First-principles data

r²SCAN predicts that Zr₇Nb₂N₉ [Fm3̄m] (nonmagnetic calculation) has a ΔH_f of -1.76 eV/atom.

r²SCAN gives anti-ThCr2Si2-type La₂BiO₂ a magnetic moment per atom of 0.00 Bohr magnetons per atom.

r2SCAN+rVV10 predicts that Rb₂CuTaSe₄ [Fddd] has a bulk modulus K of 21 GPa.

r²SCAN predicts that MgRu₈Ga₂₃ [Cm] has a bulk modulus K of 119 GPa.

r²SCAN predicts that a (0001)-oriented surface of ScTlB [R3̄m] (slab: large) has a r2SCAN-calculated oxygen adsorption energy ΔE_O of 1.21 eV.

r2SCAN+U predicts that RbMoO(PO4)Cl [P4/nmm] has a mean atomic volume of 17.6 Å3/atom.

r²SCAN gives a (100)-oriented surface of SrLaCuS₃ [Pnma] a surface energy γ of 0.75 J/m².

r²SCAN gives Sr₆CrTi₅IrV₁₁O₄₈ [P1] a D_calc of 3.78 g/cm^3, a formation energy with respect to competing phases of 14 meV per atom and an atomization energy per atom of 6.04 eV/atom.

HSE predicts that Ba3PO2N2H [P21/c] has a calculated E_g of 3.67 eV.

r2SCANh gives NiAl₃V₄O₁₆ [P1̄] a mean atomic volume of 10.8 Å3/atom.

PBE0 predicts that Ba₄O(O₂)₃ [P4mm] has a magnetic moment per atom of 0.00 Bohr magnetons per atom.

r2SCAN+rVV10 gives a (123̄2)-oriented surface of Pt₂BP₇F₂₄ [R3m] a surface energy γ of 0.11 J/m².

r2SCAN+U predicts that ZnCo2O4 [Fd-3m] has a magnetic moment per atom of 0.00 Bohr magnetons per atom.

r²SCAN predicts that a (230)-oriented surface of ZnBeSnSiN₄ [Pc] (remark: may be polar) has a surface energy γ of 1.92 J/m².

r²SCAN gives ZnO [Cmmm] a ΔH_f of -1.52 eV/atom. In the lab, ZnO (zincite, P63mc) shows a formation enthalpy of -348 kJ/mol (298 K).

r2SCAN+D4 gives a neutral Te monovacancy in Li₂LaBiTe [R3̄m] a net magnetic moment of the vacancy supercell relative to the pristine supercell of 0.00 μB.